formula	case	theory	shortest bond from adsorbate S to surface Pt [Å]
H2S/(2×2)-O/Pt(111) with a quarter monolayer of fcc-site O	molecular adsorption, coverage 0.94 nm⁻²	RPBE	2.37